Computed values

Q: What does DFT (r2SCAN) give for PtSb2 (Pnnm)?
A: The density is 10.19 g/cm³, the energy above competing phases is 7 meV/atom, the cohesive energy is 4.11 eV/atom and the states at Fermi level is 0.17 per eV per atom.
In experiments on PtSb2 (geversite, Pa-3), the density is 10.97 g/cm³ (X-ray density).

Q: What does DFT (r2SCAN) give for Cr<sub>4</sub>FeS<sub>8</sub>V (#10)?
A: The density is 4.03 g/cm³, the energy above competing phases is 20 meV/atom and the cohesive energy is 4.37 eV/atom.